First-principles data

When the (110) surface plane of Mg3ZnIn in C2/m, monoclinic (8.1 Å thick film) is calculated with GGA-PBEsol, the surface energy σ is 0.79 J m-2.